With PET-OMAD-S (machine-learned potential), we obtain for the (100) face of Y2Cu2Ga (No. 71) (6.2 Å thin film) a specific surface energy of 1.29 J/m^2.
Calculations on the (001) face of NbMoSi (No. 62) (12.0 Å thin film) with HSE12s (remark: doubtful: it includes the strain energy of another functional's geometry) yield a specific surface energy of 2.72 J/m^2.